DFT results

low-cristobalite SiO2(101) (single-silanol coverage: 4.9 nm⁻²), band of the O-H stretch of OH bonded to Si (3 modes per cell) at the reacting site before the step O-H* + HfCl4 → O-HfCl3* + HCl, 1.6 nm² cell / PBEsol (remark: not checked against measurements; rough, from few k-points) / infrared intensity (per cell, summed over both in-plane directions): 1200 km/mol
hydroxylated wurtzite ZnO(0001), with 5.6 bridging OH per nm², reaction HfCl4 → HfCl3* + Cl*, 1.08 nm² cell / ωB97M-V//r2SCAN+rVV10 (remark: r2SCAN+rVV10 missed its lab check on barriers; the polar slab has an unscreened field) / transition-state energy (relative to the separated reactants): -3.50 eV
vitreous TiO2, reaction Ti-O + H2 → Ti-H + H-O of one molecule with one Ti-O bond, at one 1.92 Å bond picked as typical, with the attacked Ti bonded to 6 O, and the leaving O to 3 Ti at angles of 97° and 155° to the bond / PBE0-D3(BJ) on r2SCAN+rVV10 geometries (remark: the same calculation in r2SCAN+rVV10 missed its lab check on reaction energies; a learned potential made the glass; the search is unsure in glasses with a metal; reducing the cations instead may be far more favourable; the attacked bond doesn't fully break) / reaction energy (from the free gas and the empty glass, negative if favourable): 1.10 eV
wurtzite Al0.75Sc0.25N with 8.33% Ga on the cation sublattice, (0001) film at -3% biaxial strain, one quasi-random Al32Sc12Ga4N48 cell, uniform polarization reversal through the layered hexagonal structure / r2SCAN+rVV10 (remark: this method missed its lab check; real films switch at far lower fields) / intrinsic coercive field from the path's steepest slope (forward): 42.0 MV/cm / intrinsic coercive field from the path's steepest slope (backward): 41.9 MV/cm
gas-phase reaction Al(CH3)3 + SiH(OSiH3)3 → AlH(CH3)2 + Si(CH3)(OSiH3)3, second reactant: a molecular model of a hydride; surface modeled: silica / PW6B95-D3(BJ)//ωB97X-D3(BJ) (remark: not checked against measurements) / reaction enthalpy at 298 K: -14.1 kJ/mol
CuAu-I ordered InGaAs2 in #115, Sn_In, In and Ga in alternate (001) planes (the real alloy is mostly random), charge +1, atom: As with 2 Ga at 2.52 Å, 1 Sn at 2.62 Å and 1 In at 2.65 Å, 2.6 Å from the defect / PBEsol ΔSCF on r2SCAN geometries (remark: such values missed their lab check; one k-point can split like atoms by about 0.3 eV) / core-level As 3d binding-energy shift (relative to the perfect crystal): 0.46 eV
SrTiO3 (perovskite, 4 f.u. cell, 1 La in place of Sr, 1 Al in place of Ti), lowest arrangement found, (110) film at -2% biaxial strain, space group Pm, pseudocubic axes a ≤ b, single domain at 0 K and fixed strain / PBEsol (remark: the same calculation in r2SCAN+rVV10 missed its lab check; for one orientation of the dopants; the cell is polar, so this may be a frozen ferroelectric's response; its symmetry isn't settled; omits the quantum motion that keeps real SrTiO3 non-polar) / permittivity between fields of ±1 MV/cm (normal to the film): 75.3 / polarization induced by 1 MV/cm (normal to the film, in the stiffer sense): 6.55 μC/cm² / energy density stored at 1 MV/cm (normal to the film, in the stiffer sense): 3.12 J/cm³
magnesium monoxide in #225, P_O / DD-RSH-CAM (remark: this method missed its lab check on levels) / emission width at 300 K (hole capture at charge -1): 0.71 eV
the aqueous cleavage of the B-O bond of [B(OH)F2-OSiH3]⁻ (a cluster model of borosilicate glass) by OH⁻, 3 further explicit waters, etchant at 1 mol/L, dissociative path / ωB97M-V/SMD//B3LYP-D4 (remark: this method missed its lab check; the change with temperature is unreliable; continuum solvation is poor at so high a charge) / Gibbs energy barrier at 80 °C (largest rise from the reactants or any minimum reached first): 103.0 kJ/mol / log10 of the Eyring rate per bond in s⁻¹ (80 °C, 1 mol/L of etchant): -2.4
BN adsorbed on Al/Ir-terminated IrAl(110) / rev-vdW-DF2 / net Bader charge on the adsorbate: -1.14 e / work function change on adsorption (one adsorbate per 1.02 nm²): 0.02 eV / highest harmonic wavenumber of the adsorbate: 1424 cm-1
fivefold site of GaF3(01-12), reaction Ga(acac)3* → Ga vacancy + Ga(acac)3(g) at a top Ga atom (originally bonded to 5 F), 2.01 nm² cell / r2SCAN+rVV10 (remark: not checked against measurements; a state may be metastable) / desorption energy of the etch product: 3.50 eV
wurtzite BeO with 16.7% Mg on the cation sublattice, stress-free, one quasi-random Be40Mg8O48 cell, single domain / r2SCAN (remark: not checked against measurements) / piezoelectric constant e33: 0.96 C/m² / piezoelectric constant e31: -0.39 C/m² / piezoelectric constant e15: -0.13 C/m² / piezoelectric constant e31,f of a clamped film: -0.69 C/m²